Computed values

At the r2SCAN level, Sn$_2$SiGeO$_8$ (space group Immm, #71) (remark: doubtful: it includes the strain energy of another functional's geometry) shows an excess enthalpy over a mechanical mixture of Cmmm SnGeO$_4$ and Cmmm SnSiO$_4$ of 3.820 meV/atom.